Calculated properties

formula	symmetry	theory	result
dinickel germanide (Ni2Ge)	Pmmn	r2SCAN	states at the Fermi level per eV per atom of its element (Ni 3d) 0.39; states at the Fermi level per eV per atom of its element (Ge 4s) 0.049; states at the Fermi level per eV per atom of its element (Ge 4p) 0.18
FeV2Ge	Ama2	r2SCAN	nearest neighbours (V–Fe) 2.30 Å; nearest neighbours (V–V) 2.32 Å; nearest neighbours (Fe–Ge) 2.59 Å
Sn2NpCs3Te6	C2/m	r²SCAN+rVV10	states at the Fermi level per eV per atom of its element (Np 6d) 0.19; states at the Fermi level per eV per atom of its element (Np 5f) 0.59; states at the Fermi level per eV per atom of its element (Sn 5s) 0.52; states at the Fermi level per eV per atom of its element (Sn 5p) 0.025; states at the Fermi level per eV per atom of its element (Te 5s) 0.005; states at the Fermi level per eV per atom of its element (Te 5p) 0.48
Co2Sr2O5	Ima2	r²SCAN+U	states at the Fermi level 0.31 per eV per atom
NiMoHf2	Fm-3m	r2SCAN	electrons per atom (filled shells, Hf 5d) 3.0; band centre from the Fermi level (filled shells, Hf 5d) -2.16 eV; electrons per atom (filled shells, Mo 4d) 5.6; band centre from the Fermi level (filled shells, Mo 4d) -1.56 eV; electrons per atom (filled shells, Ni 3d) 8.8; band centre from the Fermi level (filled shells, Ni 3d) -2.21 eV
LaBaAs2Se6	P21/c	r²SCAN+rVV10	mean electron mass 0.78 electron masses
RhSc2Y	Cmcm	r2SCAN	magnetisation 0.12 T; spin polarisation at Fermi level 6 %
InPt2Ba6	C2/m	r2SCAN	energy of formation -0.6 eV per atom